First-principles data

| formula | space group | case | theory | remark | result |
|---|---|---|---|---|---|
| W<sub>3</sub>Ir<sub>5</sub> intermetallic | Amm2 | in the V<sub>3</sub>Ir<sub>5</sub> lattice | MACE-MPA-0 (machine-learned potential) | - | lowest optical phonon frequency at Γ (imaginary shown as negative) 111.1 cm⁻¹ |
| ZrTaRu2 | P4/mmm | - | hybrid DFT (HSE06) | - | density of states N(E) averaged over approximately E<sub>F</sub> ± 0.2 eV 0.578 states/eV per atom; ⟨v<sub>F</sub>⟩ 4.604 10⁵ m/s; arithmetic mean of the Voigt and Reuss shear moduli 92.93 GPa; Young's modulus (Voigt–Reuss–Hill average) 245.1 GPa; stiffness matrix element C11 437.3 GPa; stiffness matrix element C12 109.8 GPa |
| Sn<sub>2</sub>GeSiO<sub>8</sub> | C2/m | - | DFT-PBEsol | - | volume per atom 10.3 Å3/atom |
| ZrMo<sub>2</sub>SiC<sub>4</sub> | P3m1 | - | TM | - | E<sub>form</sub> 0.12 eV per atom |
| IrPt intermetallic | P4/nmm | - | DFT (r2SCAN) | - | Debye temperature from elastic wave velocities 333.3 K |
| Ga<sub>4</sub>AlAs<sub>3</sub>Sb<sub>2</sub> | R3m | - | DFT (r2SCAN) | - | E<sub>form</sub> -0.36 eV per atom |
| MgLiCuZn intermetallic | F-43m | - | HISS | without LO-TO splitting | top zone-centre optical mode 351 cm⁻¹ |
| hafnium cobalt silicide Hf<sub>4</sub>CoSi | I422 | - | GAM | - | density of states N(E) averaged over approximately E<sub>F</sub> ± 0.2 eV 1.036 states/eV per atom |